crystal  symmetry  system  theory  remark  magnetization M [μB per atom]  experiment
VSn3S8  -  sheet, +0.75% biaxial strain in its plane  RPBE  doubtful: the cells may be in different spin or electronic states, so their differences needn't come from the stated change  0.08  -
Mo$_{3}$Fe$_{3}$Ga$_{2}$  R$\bar{3}$m  -  PBEsol  -  0.33  -
K4Pd3CoF12  P-1  -  r2SCAN  -  0.04  -
CoNi$_{2}$Cu  P2/m  -3.6% biaxial strain in the (010) plane, other dimensions held  PBEsol  -  0.67  -
Ir3Co5  Cmm2  -  PBE  -  0.90  -
MgVPCl  P4/mmm  -2.25% biaxial strain in the (001) plane  PBEsol  -  0.00  -
FeCo$_{3}$  P$\bar{3}$m1  P-3m1 order with 25% unlike pairs  PBE  -  1.84  -
TaMo$_{3}$S$_{5}$Se$_{3}$  P3m1  -  LDA  doubtful  0.00  -
RuWO$_{5}$  P4/mmm  -  r2SCAN  -  0.31  -
MnSe  Fm$\bar{3}$m  -  PBE  -  2.32  -
alpha-Co  P6$_{3}$/mmc  -  vdW-DF  -  1.61  saturation moment per atom = 1.72 μB (from saturation magnetisation)
BiFeO$_{3}$  R3c  +1.5% biaxial strain in the (0001) plane  rSCAN  not the ground state  0.98  BiFeO3 (perovskite): saturation moment per atom = 0.01 μB (in a saturating field, 5 K, weak ferromagnetism of canted antiferromagnet, epitaxial film, SQUID magnetometry)